{"compound": "BaHSeI", "space_group": "#186", "method": "MS-B86bl", "enthalpy of formation [eV per atom]": -1.2}